Computed values

According to PBE+D3(BJ), hexagonal Mo1 Nb1 S2 Se2 in P-6m2 has a volume of 19 Å^3/atom.
According to rVV10, GeTe in P63mc has an E − E(R3m) of 156.8 meV/atom.
According to MACE-MPA-0 (machine-learned potential), hexagonal Co3 Ge2 Si1 Ti3 in P-62m has a volume of 13 Å^3/atom.
According to r2SCAN meta-GGA, rhombohedral Ni4 P3 S5 in R3 has a theoretical band gap of 0.0 eV.
At the GGA-PBEsol level, orthorhombic O6 Sn1 Sr1 Ti2 in Amm2 shows a conduction-band effective mass of 0.77 mₑ.
According to HSE06@PBE, triclinic Ge1 Se12 Si2 Sn3 in P1 has a theoretical Eg (direct) of 1.809 eV.
At the DFT-LDA level, orthorhombic B1 Co1 Fe1 in Ima2 (-1.5% biaxial strain in the (001) plane) shows a spin polarization near the Fermi level of -27.80 %, a largest local magnetic moment (spin contribution) of 1.680 μ_B, an E_strain of 5.798 meV/atom and a ⟨σ∥⟩ (tension positive) of -7.345 GPa.
Experiment gives unstrained CuS (hexagonal, P63/mmc) a density of 4.6 g/cm³ (298 K). According to r2SCAN meta-GGA, CuS in P42/mmc (-1.5% uniaxial strain along [110]) has a unit cell dimension a of 3.443 Å, a cell parameter along the c axis of 6.018 Å, a mass density of 4.452 g/cm3, an average nearest-neighbor distance ⟨dNN⟩ of 2.286 Å, a shortest S–neighbor distance in the first coordination shell of 2.286 Å and a first-shell S bond distance (max.) of 2.286 Å.